Computed values

BiAl3Te6 in No. 163, vacancy on the Te sublattice / the study of a defect in HSE06 (with r2SCAN's lattice and size correction) / donor level below the CBM (HSE06): 1.61 eV / acceptor transition level of the defect above the valence band maximum (HSE06): 1.91 eV / deepest defect transition level measured from the nearer of the VBM and CBM (HSE06): 0.89 eV
LiAlGeSiN4 in No. 7 / DFT (r2SCAN) / density ρ: 3.87 g/cm3 / decomposition energy ΔEd (compound minus competing phases): 11 meV/atom / atomisation energy per atom: 5.17 eV per atom
Ga2Al4O9 in P-3c1, (01-12) surface / DFT (r2SCAN) / surface energy γ: 1.8 J/m2
Li14UZr6N14 in P-3, neutral N vacancy, N-rich / DFT (r2SCAN) / E_form: 4.4 eV
Cu(HSO4)2 in P21/c, (021) surface / r2SCAN+U+rVV10 (remark: perhaps lowered by a distortion) / surface energy γ: 0.4 J/m2
PbBiO2Cl in No. 63 / DFT (r2SCAN) / enthalpy of formation: -1.4 eV per atom
Lu6Ir7Ga16 in No. 225 / DFT (r2SCAN) / decomposition energy ΔEd (compound minus competing phases): 72 meV/atom
La2OCl4 in No. 11 / DFT (r2SCAN) / enthalpy of formation: -3.0 eV per atom